Calculated properties

formula, space group, system, theory, remark, result
Nb3Ru5Ni4, #47, -2% isotropic strain within the (100) plane, PET-MAD-S 1.6 (machine-learned potential), -, "strain energy 11.71 meV per atom; average in-plane normal stress (+ tensile, − compressive) -7.170 GPa"
Nb2WVO8, #65, -, r2SCAN meta-GGA, not the ground state; doubtful: two programs disagree under PBEsol, largest atomic spin magnetic moment 1.781 μB